DFT results

amorphous HfSiO4, Mo on Hf's site
functional: DFT-HSE06
remark: this method missed its lab check; a learned potential made the glass
σ[ε_vert(+2→+1) − E_VBM] over sites: 0.39 eV
σ[ε_vert(+1→+2) − E_VBM] over sites: 0.27 eV
σ[ε_vert(+1→0) − E_VBM] over sites: 0.16 eV
σ[ε_vert(0→+1) − E_VBM] over sites: 0.24 eV
σ[ε_vert(0→-1) − E_VBM] over sites: 0.31 eV
σ[ε_vert(-1→0) − E_VBM] over sites: 0.34 eV